Within r2SCAN, Al on Zn's site near the interface of amorphous Al2O3 on ZnO(11-20) (2.3 Å into the ZnO from interface 1) (remark: one site in one model; shallow levels aren't counted) is found to have a stable charge state q for E_F anywhere in the ZnO band gap of 1 e.